DFT results

CH3 adsorbed on α-cristobalite SiO2(101) with 4.9 single silanols per nm² (coverage 0.61 per nm², intact) was studied in ωB97M-V//r²SCAN+rVV10 (remark: the same calculation in r2SCAN+rVV10 missed its lab check), where its adsorption energy (negative if bound) equals -0.22 eV.
Within rev-vdW-DF2//r²SCAN+rVV10, pyridine adsorbed on Si(111), with one CH3 on each top Si atom (coverage 0.87 × 10¹⁴ cm⁻², molecular state) (remark: not checked against measurements) is found to have an adsorption energy (negative if bound) of -0.31 eV.